DFT results

DFT-r2SCAN run on Mg3O5Ru in Cmc21, #36 (remark: the magnetic order is undecided) finished: site magnetic moment (max.) = 1.12 μ_B, spontaneous magnetization = 0.26 T, energy advantage of parallel spin alignment over the best alternative arrangement = 0.0 meV per magnetic atom
DFT-r2SCAN run on Ba3HfO5 in C2 finished: volume per atom = 18 Å3/atom